Computed values

Within r²SCAN, Ru (hcp) sigma-7 (21-30)[0001] symmetric tilt boundary containing Mn (substituting for Ru 3.1 Å from the boundary plane, one solute atom per 0.61 nm²) (remark: this method missed its lab check) is found to have a segregation energy from a substitutional site in bulk Ru (negative if bound) of -0.17 eV.

Within RPBE, Ni at the Ru(0001)/TiN(111) coincidence interface with Ti-terminated TiN (one solute atom per 1.01 nm², matched at 16:13 surface cells, rotated by 13.9°, TiN strained by 0.3% and 0.3%) (remark: not checked against measurements; an idealized interface, with no sites tried inside the TiN) is found to have a segregation energy from a substitutional site in bulk Ru (negative if bound) (most stable site) of -0.52 eV.